{"formula": "AgIn2AsS2", "sg": "I-4m2", "xc": "evGW@r2SCAN", "theoretical direct band gap [eV]": 0.699}